At the DFT-PBEsol level, Nb2Fe in I4/mcm, tetragonal shows a density of states within about 0.4 eV of the Fermi energy of 1.178 states/eV per atom. According to hybrid DFT (HSE06), wurtzite-derived Mg2PN3 has a reciprocal of the direction-averaged inverse hole effective mass of 1.092 m0. According to DFT (r2SCAN), Zn2SiGeP4 in Pm, monoclinic (m/n superlattice, m = 1, n = 1) has a volume per atom of 19.6 Å3/atom. At the DFT-PBEsol level, Ag2AlGaS4 in P3m1, trigonal (m/n superlattice, m = 1, n = 1) shows a reciprocal of the direction-averaged inverse hole effective mass of 0.614 m0, a modulus of rigidity (Hill average) of 31.19 GPa, an aggregate Young's modulus Y (VRH) of 83.55 GPa, a second-order elastic constant C11 of 126.6 GPa, a second-order elastic constant C12 of 56.17 GPa and a second-order elastic constant C13 of 58.50 GPa. At the PET-MAD-S 1.6 (machine-learned potential) level, Hf4GaGe in P4/nbm (1 + 1 superlattice) shows an incompressibility of 111 GPa. According to MS-PBEl, Ta5Ru in Cmmm, orthorhombic (remark: doubtful: it includes the strain energy of another functional's geometry) has a formation energy per atom of -0.19 eV per atom. According to PET-OMat-S+D3(BJ) (machine-learned potential), MgCdSe2 in I-42d, tetragonal has a volume per atom of 27.2 Å3/atom. At the hybrid DFT (HSE06) level, tin ditelluride (SnTe2) in P63mc, hexagonal shows a calculated VBM–CBM gap of 0.00 eV. At the DFT (LDA) level, NaSbSe2 in R-3m (remark: doubtful: it includes the strain energy of another functional's geometry) shows a formation energy per atom of -0.62 eV per atom. At the DFT-PBEsol level, BaPtInGe2 in I4mm, tetragonal shows a formation energy per atom of -0.64 eV per atom. According to PET-OMat-S+D3(BJ) (machine-learned potential), Ga2SeS in P63mc, hexagonal has a volume per atom of 23.0 Å3/atom. At the rev-vdW-DF2 level, silver(I,III) oxide (AgO) in C2/m, monoclinic shows a reflectivity R(λ = 589 nm) of 42.56 %, a refractive index n (λ = 589 nm) of 2.339, a k at 589 nm of 2.267, a refractive index n (λ = 193 nm) of 1.644 and a k at 193 nm of 0.873. According to WC, LaRuIrAsSi in P4mm, tetragonal (m/n superlattice, m = 1, n = 1) has a volume per atom of 17.8 Å3/atom. According to SevenNet-0 (machine-learned potential), Sc4RuCuAgGa in R3m, rhombohedral (m/n superlattice, m = 1, n = 1) has a modulus of rigidity (Hill average) of 19.73 GPa, an aggregate Young's modulus Y (VRH) of 55.14 GPa, a maximum zone-centre vibrational frequency of the computational cell of 206.1 cm^-1, a ν (Hill average) of 0.397, a speed of sound (longitudinal, polycrystalline) of 4.424 km s⁻¹ and a transverse elastic wave velocity in the polycrystal of 1.826 km s⁻¹. At the DFT (r2SCAN) level, LuKF4 in P4/mmm, tetragonal shows a formation energy per atom of -3.95 eV per atom. At the PBEsol+D3(BJ) level, CsSbTe2 in R3m, rhombohedral (remark: doubtful) shows a reciprocal of the direction-averaged inverse hole effective mass of 1.464 m0. At the AM05 level, CrRu2Zn2 in I4/mmm, tetragonal (remark: doubtful: it includes the strain energy of another functional's geometry) shows a formation energy per atom of 0.02 eV per atom. According to AM05, MgAuB4 in P6/mmm, hexagonal (m/n superlattice, m = 1, n = 1) has a volume per atom of 9.9 Å3/atom. At the hybrid DFT (HSE06) level, Rh2BiSbS2 in P21, monoclinic (m/n superlattice, m = 2, n = 2) shows a mean nearest-neighbour (NN) distance of antimony for a coordination number of 4 of 2.566 Å and a mean nearest-neighbour (NN) distance of bismuth for a coordination number of 4 of 2.630 Å. According to DFT-PBEsol, SrLiBiTe3 in P21/m, monoclinic has an average electron effective mass of 0.19 m0. At the PET-OMAD-S (machine-learned potential) level, B2 MoW in Pm-3m, cubic (m/n superlattice, m = 1, n = 1) shows a modulus of rigidity (Hill average) of 107.7 GPa, an aggregate Young's modulus Y (VRH) of 286.2 GPa, a ν (Hill average) of 0.329, a speed of sound (longitudinal, polycrystalline) of 5.310 km s⁻¹, a transverse elastic wave velocity in the polycrystal of 2.680 km s⁻¹ and a Debye temperature (elastic) of 358.8 K. According to hybrid DFT (HSE06), Cs2MnCdBr6 in P-3m1, trigonal (m/n superlattice, m = 1, n = 1) has a maximum local spin moment of 4.667 Bohr magnetons. At the DFT-PBEsol level, SiGeS4 in Pc (2 + 2 superlattice) shows a modulus of rigidity (Hill average) of 16.47 GPa, an aggregate Young's modulus Y (VRH) of 40.27 GPa, a ν (Hill average) of 0.223, a speed of sound (longitudinal, polycrystalline) of 4.051 km s⁻¹, a transverse elastic wave velocity in the polycrystal of 2.420 km s⁻¹ and a Debye temperature (elastic) of 282.3 K. At the DFT-PBEsol level, Ti2TaNbBi2 in P4mm, tetragonal (m/n superlattice, m = 1, n = 1) shows a volume per atom of 19.2 Å3/atom. At the DFT-PBEsol level, Y5C in R-3m, rhombohedral shows a density of states within about 0.4 eV of the Fermi energy of 1.169 states/eV per atom and a maximum zone-centre vibrational frequency of the computational cell of 412.9 cm^-1. At the GFN1-xTB (tight binding) level, zinc-blende SiGe shows a volume per atom of 23.1 Å3/atom. According to TASK, YbPd2Pt in P4/mmm, tetragonal has a density of states within about 0.4 eV of the Fermi energy of 0.682 states/eV per atom. According to hybrid DFT (HSE06), Sc2Zr3Ti3P4 in Pmm2, orthorhombic (m/n superlattice, m = 1, n = 1) has a volume per atom of 16.9 Å3/atom. According to DFT-PBEsol, Al2SeS in Cmmm, orthorhombic (m/n superlattice, m = 1, n = 1) (remark: doubtful: the gap is so narrow that the bands may be inverted) has a reciprocal of the direction-averaged inverse hole effective mass of 0.229 m0. At the DFT (LDA) level, PdNiGe in P4/nmm, tetragonal shows a density of states within about 0.4 eV of the Fermi energy of 0.227 states/eV per atom. According to PBEsol+DMFT, Sc2TaNbN4 in R3m, rhombohedral (m/n superlattice, m = 1, n = 1) has a maximum long-time d-shell magnetic moment in the paramagnetic phase of 0.000 Bohr magnetons and a maximum equal-time d-shell moment of 1.569 Bohr magnetons. At the DFT-PBEsol level, Cr2HfZrTa2C6 in Pmm2, orthorhombic (m/n superlattice, m = 1, n = 1) shows a calculated density of 10.39 g/cm^3, a mean nearest-neighbour (NN) spacing of 2.166 Å, a lattice parameter a of 3.136 Å, a unit-cell edge length b of 4.462 Å, a unit cell dimension c of 9.229 Å and a mean nearest-neighbour (NN) distance of zirconium for a coordination number of 6 of 2.253 Å.